## In3As2Sb [P3m1], +1.5% uniaxial strain along [11-20]
PBEsol results
lattice constant a: 4.406 Å
lattice constant c: 10.78 Å
density: 5.585 g/cm³
mean distance to the nearest neighbour: 2.666 Å
shortest distance from Sb to its first shell of neighbours: 2.768 Å
longest distance from Sb to its first shell of neighbours: 2.821 Å